DFT results

| Formula | Space group | Case | Method | Remark | Result | observed |
|---|---|---|---|---|---|---|
| Co₅Pd | P6̄m2 | -1.2% (112̄0) biaxial strain | PET-OMat-S (machine-learned potential) | - | energy relative to the unstrained cell 3.406 meV/atom; mean in-plane stress, positive in tension -3.877 GPa | - |
| Hf₅N₇Zr₂ | C2/m | +2% (010) biaxial strain | GGA-PBE | - | longest distance from Hf to its first shell of neighbours 2.346 Å; strain normal to the (010) plane -1.337 % | - |
| CaF2-type nickel disilicide | - | - | vdW-DF-C09 | - | lowest optical phonon at the zone centre (negative if imaginary) 303.4 cm⁻¹ | - |
| CdGeMgO₆Si | R3 | - | GGA-PBE | - | hole mass (harmonic mean over directions) 2.174 m_e | - |
| NbSi₄TaZr₂ | P2/m | - | r²SCAN | - | calculated band gap 0.00 eV | - |
| Al2Cu3 | R-3m | - | GGA-PBEsol | - | density 6.214 g/cm³; mean distance to the nearest neighbour 2.526 Å; lattice constant a 2.702 Å; lattice constant c 31.01 Å; mean distance from the Al site to its 12 nearest neighbours 2.698 Å | Al2Cu3 (δ): density = 6.25 g/cm³ |
| CdCu₅O₆ | P3m1 | at 8 GPa | GGA-PBE | doubtful | net moment 0.07 μB/atom | - |
| SSe₃SnV | P3m1 | - | PBE+D3(BJ) | - | energy of formation -0.50 eV/atom | - |
| GeNiPt₃Si₃ | Pm | - | r²SCAN | - | volume 14.7 Å³/atom | - |
| Fe6CoPd | Amm2 | on the lattice of Fe6CoNi | SCAN | - | calculated band gap 0.00 eV | - |
| Ge₂HfN₄O₂Si | P1 | uniaxial [010] strain of +2%, laterally clamped | GGA-PBEsol | - | calculated band gap 2.49 eV | - |
| Co2NiSi6 | I4/mmm | +2.4% biaxial strain in the (001) plane | GGA-PBE | - | density of states within about 0.2 eV of the Fermi level 0.259 states/eV per atom; energy relative to the unstrained cell 9.218 meV/atom; mean in-plane stress, positive in tension 4.621 GPa | - |